Computed values

Task: estimate the DD-r2SCANH with spin-orbit coupling result for Cu2ZnSiTe4 [I-4].
Answer: excess of the least direct gap over the band gap by DD-r2SCANH 0.17 eV

Task: estimate the r2SCAN, quasi-harmonic to first order result for zinc-blende aluminum phosphide [#216].
Answer: thermal expansion along c at 300 K by r2SCAN 3.5 10⁻⁶/K
Experimentally, AlP (F-43m) has a linear thermal expansion coefficient of 4.5 10⁻⁶/K (zinc blende).

Q: What does DFT-PBEsol give for BiHgSb [#8]?
A: The shear modulus is 13 GPa and the Young's modulus is 35 GPa.

Task: estimate the G₀W₀@r2SCAN, with spin-orbit coupling where it matters, averaged at 300 K, over all directions result for barium zirconium borate [#167].
Answer: mean electron mass by G0W0 1.377 mₑ